* Cu2ZnIn2S5 (C222_1, #20): hybrid DFT (HSE06) theoretical least direct gap 1.53 eV, theoretical band gap with spin-orbit coupling 1.52 eV, density 4.56 g/cm³, energy above competing phases 2 meV/atom